According to PBEsol0, a neutral I vacancy (V(I)) (site 1 of 4) in monoclinic FeRb2I4 (space group No. 4) (28-site supercell) has a computed energy separation between the highest filled and lowest empty states of 1.220 eV, a total spin moment ms of the cell of 15 μ_B and a largest local magnetic moment (spin contribution) of 3.577 μ_B.

According to DFT-LDA, a neutral As interstitial (As(i)) in hexagonal Sc2AsTe (space group No. 194) (32-site supercell) (remark: doubtful: the average over energy may be far from the value at the Fermi level itself, and can even change the other way) has a DOS within ~0.4 eV of EF of 0.474 states/eV per atom.